DFT results

Q: What does DFT-r2SCAN give for an O vacancy near the interface of SiO2 on the ±c polar faces of 4H-SiC (4H-SiC(000-1)/a-SiO2, C face, interface 2, 5.3 Å into a-SiO2, site coordinated by 2 Si) (remark: one site in one model; the same calculation in HSE06 missed its lab check)?
A: The trap energy E_T − E_V for the +2/0 transition, with E_V of 4H-SiC is 0.01 eV.